DFT results

MACE-MPA-0 (machine-learned potential) run on FeB-type hafnium monosilicide, (100)-oriented surface, 10.2 Å slab finished: surface energy σ = 2.28 J m⁻²
revTPSS run on In2GaPAs2 in #8, (010)-oriented surface, 8.3 Å slab (remark: doubtful: it includes the strain energy of another functional's geometry) finished: surface energy σ = 0.51 J m⁻²
DFT (PBEsol) run on SrTaNO2 in #26, (010)-oriented surface, 11.5 Å slab finished: surface energy σ = 1.83 J m⁻²
PET-MAD-S 1.6 (machine-learned potential) run on LiCu3 in #139, (100)-oriented surface, 7.3 Å slab finished: surface energy σ = 1.35 J m⁻²
MEAM (force field) run on B1 titanium monocarbide, (001)-oriented surface, 12.9 Å slab finished: surface energy σ = 2.97 J m⁻²; vs experimental value: TiC (Fm-3m): mean surface energy 1.19 J/m² (face)
PBE+D3(BJ) run on low cristobalite (silicon dioxide), (100)-oriented surface, 7.5 Å slab (remark: doubtful: it includes the strain energy of another functional's geometry) finished: surface energy σ = 0.61 J m⁻²; vs experimental value: SiO2 (amorphous): mean surface energy 0.259 J/m² (296 K, surface in air, HF solution calorimetry)
SevenNet-l3i5+D3(BJ) (machine-learned potential) run on wurtzite InSb in P63mc, (10-10) surface, 3.9 Å film finished: surface energy σ = 0.42 J m⁻²
r2SCAN meta-GGA run on ScCd3 in P63/mmc, (0001) surface, 9.6 Å film finished: surface energy σ = 0.88 J m⁻²